Simulation summary

Q: What does DFT-r2SCAN give for CaPr2BeO5 (#33)?
A: The bulk elastic modulus is 153 GPa.

Task: estimate the DFT-r2SCAN result for BeHgGe2As4 (I-4).
Answer: bulk elastic modulus 69 GPa

Task: estimate the r2SCAN+rVV10 result for PbCl2-type barium bromide chloride.
Answer: bulk elastic modulus 36 GPa

Task: estimate the DFT-r2SCAN result for LiGe3SbTe5 (#160).
Answer: bulk elastic modulus 32 GPa

Task: estimate the r2SCAN+rVV10 result for RaZnBi2 (#139).
Answer: bulk elastic modulus 38 GPa

Q: What does r2SCAN+rVV10 give for K6CdTe4 (P63mc)?
A: The bulk elastic modulus is 16 GPa.

Q: What does r2SCAN+rVV10 give for Cd5SeS4 (I-4)?
A: The bulk elastic modulus is 61 GPa.

Q: What does r2SCAN+rVV10 give for Ho5Pt2Bi (#140)?
A: The bulk elastic modulus is 75 GPa.

Task: estimate the r2SCAN+rVV10 result for NaTl3Th2Te6 (#12).
Answer: bulk elastic modulus 30 GPa

Task: estimate the DFT-r2SCAN result for SrZnB2O5 (#5).
Answer: bulk elastic modulus 68 GPa

Q: What does r2SCAN+rVV10 give for La4Te7 (#111)?
A: The bulk elastic modulus is 54 GPa.

Q: What does DFT-r2SCAN give for Y3ONS2 (C2/m)?
A: The bulk elastic modulus is 90 GPa.

Q: What does r2SCAN+rVV10 give for MgSb2Te4 (#166)?
A: The bulk elastic modulus is 32 GPa.

Task: estimate the DFT-r2SCAN result for α-zinc metaphosphate.
Answer: bulk elastic modulus 87 GPa

Task: estimate the DFT-r2SCAN result for lead (Pb) (#225).
Answer: bulk elastic modulus 44 GPa
In experiments on Pb (Fm-3m), the bulk modulus is 43 GPa (300 K).

Task: estimate the DFT-r2SCAN result for Ba3Ca2Si2N6 (#15).
Answer: bulk elastic modulus 83 GPa